DFT results

- BaAg2GeSe2S2 (Fmm2): r2SCAN+rVV10 hole effective mass along [010] 0.39 mₑ, effective hole mass parallel to a 0.43 mₑ, c-axis hole mass mh,c 0.87 mₑ
- indium protactinium selenide InPaSe3 (Cmcm): r2SCAN+rVV10 effective hole mass parallel to a 1.2 mₑ, c-axis hole mass mh,c 1.4 mₑ, hole effective mass along [010] 1.8 mₑ
- NaHg(SO4)F (C2/c): r2SCAN hole eff. mass (3° from c) 1.6 mₑ, hole effective mass along [010] 4.1 mₑ, hole effective mass at 3° from the normal to the bc plane 29 mₑ
- YSiBO5 (P3121): r2SCAN ab-plane hole mass 11 mₑ, c-axis hole mass mh,c 0.49 mₑ
- C13H14BrNO2S2 (P-1): r2SCAN+rVV10 hole band mass in a direction inclined at 8° to [100] 7.7 mₑ, hole eff. mass (6° from c) 15 mₑ, hole mass 7° off the (010) normal 31 mₑ
- BaBiBSe4 (P21/m): r2SCAN+rVV10 hole effective mass along [010] 0.37 mₑ, hole mass 5° off the ab-plane normal 1.6 mₑ, hole band mass in a direction inclined at 5° to [100] 2.1 mₑ
- Co3Ti3Te2O16 (Cm): r2SCAN+U effective hole mass parallel to a 2.8 mₑ, hole effective mass along [010] 3.2 mₑ
- Gd2Ge2O7 (P41212): r2SCAN ab-plane hole mass 6.8 mₑ, c-axis hole mass mh,c 15 mₑ
- Sr4Ca4Mn7TiO24 (Cm): r2SCAN+U hole effective mass along [010] 1.1 mₑ, effective hole mass parallel to a 1.2 mₑ
- barium magnesium tin arsenide BaMgSnAs2 (Cmc21): r2SCAN+rVV10 c-axis hole mass mh,c 0.48 mₑ, hole effective mass along [010] 0.58 mₑ, effective hole mass parallel to a 0.79 mₑ
- Ba5As2PO (Cmc21): r2SCAN+rVV10 c-axis hole mass mh,c 0.47 mₑ, effective hole mass parallel to a 2.5 mₑ, hole effective mass along [010] 7.4 mₑ
- C15H13BrN2O (P21): r2SCAN+rVV10 hole mass mh at 9 degrees from [101] 5.0 mₑ, hole effective mass along [010] 5.8 mₑ, hole mass mh at 28 degrees from [10−1] 21 mₑ
- Li2SrGeO4 (P3121): r2SCAN ab-plane hole mass 3.4 mₑ, c-axis hole mass mh,c 11 mₑ
- SmGdO2Cl2 (P4mm): r2SCAN ab-plane hole mass 1.6 mₑ, c-axis hole mass mh,c 5.7 mₑ
- KLaO2 (P63/mmc): r2SCAN ab-plane hole mass 2.2 mₑ, c-axis hole mass mh,c 6.9 mₑ
- Nd(SeO3)Cl (Pnma): r2SCAN c-axis hole mass mh,c 4.8 mₑ, effective hole mass parallel to a 7.2 mₑ, hole effective mass along [010] 14 mₑ
- C14H18ClN3O4 (P-1): r2SCAN+rVV10 hole band mass in a direction inclined at 9° to [100] 12 mₑ
- SrTeO3 (C2): r2SCAN c-axis hole mass mh,c 8.6 mₑ, hole effective mass along [010] 29 mₑ
- Mg4Sb2O9 (P-3c1): r2SCAN ab-plane hole mass 9.8 mₑ, c-axis hole mass mh,c 1.8 mₑ
- PbGa2Cl2F6 (P-3m1): r2SCAN+rVV10 ab-plane hole mass 40 mₑ, c-axis hole mass mh,c 28 mₑ
- C6H3OP (Pnma): r2SCAN+rVV10 hole effective mass along [010] 1.6 mₑ, effective hole mass parallel to a 4.8 mₑ, c-axis hole mass mh,c 5.1 mₑ
- thorium niobium nitride ThNbN3 (Cmcm): r2SCAN c-axis hole mass mh,c 0.44 mₑ, effective hole mass parallel to a 0.89 mₑ
- Cs5AtCl4 (I4/m): r2SCAN+rVV10 c-axis hole mass mh,c 0.37 mₑ
- Ba3CaGe2O6 (P-3m1): r2SCAN ab-plane hole mass 0.90 mₑ, c-axis hole mass mh,c 2.5 mₑ